Computed values

When orthorhombic MnPtNi2 in Pmm2, No. 25 (-2.4% biaxial strain in the (010) plane, other dimensions held) is calculated with GGA-PBE, the ⟨d_NN⟩ is 2.492 angstrom, the distance from platinum to the closest atom in its first coordination shell is 2.541 angstrom and the longest center-to-vertex distance in the Pt coordination polyhedron is 2.707 angstrom. When trigonal HfReS2Se2 in P3m1, No. 156 (+3% biaxial strain in the (0001) plane) is calculated with DFT-LDA, the density of electronic states g(E) within roughly 0.2 eV on either side of the Fermi level is 0.497 states/eV per atom.